First-principles data

At the PBEsol on HSE06 geometries level, a Cr$_\text{Ga}$ center in indium gallium zinc oxide in P2/m, monoclinic (Ga and Zn ordered in rows, charge +2, spin 1/2, about Cs symmetry, nucleus: Ga with 5 O at 1.86 to 2.10 Å, 3.33 Å from the atom with the most spin, mean of 2 alike) (remark: the isotropic part lacks core polarization) shows a ⁶⁹Ga isotropic hyperfine coupling of 3.64 MHz and a b(⁶⁹Ga) (axial hf term, A∥ = a + 2b) of 0.33 MHz.